Hf12In3Bi [#123] by r²SCAN => abs. cross section per particle volume (small sphere in water, 400–700 nm) 16 μm²/μm³, abs. cross section per particle volume (small sphere in water, 700–1350 nm) 4.2 μm²/μm³
Sr3Au4As2 [#12] by r2SCAN+rVV10 => abs. cross section per particle volume (small sphere in water, 400–700 nm) 16 μm²/μm³, abs. cross section per particle volume (small sphere in water, 700–1350 nm) 6.6 μm²/μm³
LaIn3 [#194] by r²SCAN => abs. cross section per particle volume (small sphere in water, 400–700 nm) 17 μm²/μm³, abs. cross section per particle volume (small sphere in water, 700–1350 nm) 2.8 μm²/μm³
Ca3Ag3Zn8 [#71] by r²SCAN => abs. cross section per particle volume (small sphere in water, 400–700 nm) 19 μm²/μm³, abs. cross section per particle volume (small sphere in water, 700–1350 nm) 3.0 μm²/μm³
Hf3Rh5 [#55] by r²SCAN => abs. cross section per particle volume (small sphere in water, 400–700 nm) 12 μm²/μm³, abs. cross section per particle volume (small sphere in water, 700–1350 nm) 4.2 μm²/μm³
Pt3Cu3Al2 [#47] by r²SCAN => abs. cross section per particle volume (small sphere in water, 400–700 nm) 18 μm²/μm³, abs. cross section per particle volume (small sphere in water, 700–1350 nm) 4.2 μm²/μm³
Sc3Rh2Ga [P4/mmm] by r²SCAN => abs. cross section per particle volume (small sphere in water, 400–700 nm) 19 μm²/μm³, abs. cross section per particle volume (small sphere in water, 700–1350 nm) 5.7 μm²/μm³
PdPt7Bi2As2 [#139] by r²SCAN => abs. cross section per particle volume (small sphere in water, 400–700 nm) 15 μm²/μm³, abs. cross section per particle volume (small sphere in water, 700–1350 nm) 3.5 μm²/μm³
Cu4GaTe5 [#160] by r2SCAN+rVV10 => abs. cross section per particle volume (small sphere in water, 400–700 nm) 18 μm²/μm³, abs. cross section per particle volume (small sphere in water, 700–1350 nm) 21 μm²/μm³
Mo2Ni5Pt2 [#12] by r²SCAN => abs. cross section per particle volume (small sphere in water, 400–700 nm) 7.8 μm²/μm³, abs. cross section per particle volume (small sphere in water, 700–1350 nm) 2.7 μm²/μm³
Y3Ni4Si4 [#71] by r²SCAN => abs. cross section per particle volume (small sphere in water, 400–700 nm) 14 μm²/μm³, abs. cross section per particle volume (small sphere in water, 700–1350 nm) 5.4 μm²/μm³
LaSc2O4 [#227] by r²SCAN => abs. cross section per particle volume (small sphere in water, 400–700 nm) 3.6 μm²/μm³, abs. cross section per particle volume (small sphere in water, 700–1350 nm) 28 μm²/μm³
ZrNiPd2 [P4/mmm] by r²SCAN => abs. cross section per particle volume (small sphere in water, 400–700 nm) 7.5 μm²/μm³, abs. cross section per particle volume (small sphere in water, 700–1350 nm) 1.4 μm²/μm³
TiVMoAl [#216] by r²SCAN => abs. cross section per particle volume (small sphere in water, 400–700 nm) 9.4 μm²/μm³, abs. cross section per particle volume (small sphere in water, 700–1350 nm) 3.6 μm²/μm³
Sc5Ni4Pt [#123] by r²SCAN => abs. cross section per particle volume (small sphere in water, 400–700 nm) 23 μm²/μm³, abs. cross section per particle volume (small sphere in water, 700–1350 nm) 8.2 μm²/μm³
Ti3NbN [#221] by r²SCAN => abs. cross section per particle volume (small sphere in water, 400–700 nm) 12 μm²/μm³, abs. cross section per particle volume (small sphere in water, 700–1350 nm) 4.1 μm²/μm³
Mg2Au3Al2 [#12] by r²SCAN => abs. cross section per particle volume (small sphere in water, 400–700 nm) 14 μm²/μm³, abs. cross section per particle volume (small sphere in water, 700–1350 nm) 3.5 μm²/μm³
Mg3PtIn3Ge2 [#189] by r²SCAN => abs. cross section per particle volume (small sphere in water, 400–700 nm) 9.6 μm²/μm³, abs. cross section per particle volume (small sphere in water, 700–1350 nm) 2.9 μm²/μm³
TiTa6W5 [#71] by r²SCAN => abs. cross section per particle volume (small sphere in water, 400–700 nm) 14 μm²/μm³, abs. cross section per particle volume (small sphere in water, 700–1350 nm) 5.2 μm²/μm³
full-Heusler Ni2HfSn [Fm-3m] by r²SCAN => abs. cross section per particle volume (small sphere in water, 400–700 nm) 11 μm²/μm³, abs. cross section per particle volume (small sphere in water, 700–1350 nm) 6.5 μm²/μm³
Pd3VTe4 [#215] by r2SCAN+rVV10 => abs. cross section per particle volume (small sphere in water, 400–700 nm) 22 μm²/μm³, abs. cross section per particle volume (small sphere in water, 700–1350 nm) 7.8 μm²/μm³
Cu3Ag [#51] by r²SCAN => abs. cross section per particle volume (small sphere in water, 400–700 nm) 31 μm²/μm³, abs. cross section per particle volume (small sphere in water, 700–1350 nm) 0.78 μm²/μm³
CaZr2N3 [#71] by r²SCAN => abs. cross section per particle volume (small sphere in water, 400–700 nm) 11 μm²/μm³, abs. cross section per particle volume (small sphere in water, 700–1350 nm) 13 μm²/μm³
Hf2IrPd [#225] by r²SCAN => abs. cross section per particle volume (small sphere in water, 400–700 nm) 25 μm²/μm³, abs. cross section per particle volume (small sphere in water, 700–1350 nm) 4.8 μm²/μm³
Ba2Sr4Sb3F2 [#139] by r2SCAN+rVV10 => abs. cross section per particle volume (small sphere in water, 400–700 nm) 8.1 μm²/μm³, abs. cross section per particle volume (small sphere in water, 700–1350 nm) 5.4 μm²/μm³
CrMn2Zn [#123] by r²SCAN => abs. cross section per particle volume (small sphere in water, 400–700 nm) 16 μm²/μm³, abs. cross section per particle volume (small sphere in water, 700–1350 nm) 6.4 μm²/μm³
CuGaAl [#129] by r²SCAN => abs. cross section per particle volume (small sphere in water, 400–700 nm) 10 μm²/μm³, abs. cross section per particle volume (small sphere in water, 700–1350 nm) 4.2 μm²/μm³
Ca2SnN2 [#64] by r²SCAN => abs. cross section per particle volume (small sphere in water, 400–700 nm) 5.0 μm²/μm³, abs. cross section per particle volume (small sphere in water, 700–1350 nm) 11 μm²/μm³
CaSc2Cu9 [#166] by r²SCAN => abs. cross section per particle volume (small sphere in water, 400–700 nm) 26 μm²/μm³, abs. cross section per particle volume (small sphere in water, 700–1350 nm) 3.7 μm²/μm³
CaMgAgGe2 [#119] by r²SCAN => abs. cross section per particle volume (small sphere in water, 400–700 nm) 13 μm²/μm³, abs. cross section per particle volume (small sphere in water, 700–1350 nm) 10 μm²/μm³
MgAu6Zn8 [#148] by r²SCAN => abs. cross section per particle volume (small sphere in water, 400–700 nm) 18 μm²/μm³, abs. cross section per particle volume (small sphere in water, 700–1350 nm) 4.1 μm²/μm³
TiV5Pd2 [#115] by r²SCAN => abs. cross section per particle volume (small sphere in water, 400–700 nm) 13 μm²/μm³, abs. cross section per particle volume (small sphere in water, 700–1350 nm) 2.7 μm²/μm³